ordered Si₀.₅Ge₀.₅O₂ (space group I4₁/a); HSE06+D3(BJ); calculated energy gap 5.55 eV